Calculated properties

We ran Stillinger-Weber (force field) on HgZn$_4$S$_3$Te$_2$ in Cm, monoclinic and found that its volume is 24.1 Å³/atom. When the SiSn(100) surface in C2, monoclinic (H-terminated 8.5 Å slab) is calculated with vdW-DF3-opt1, the calculated smallest direct gap is 1.765 eV.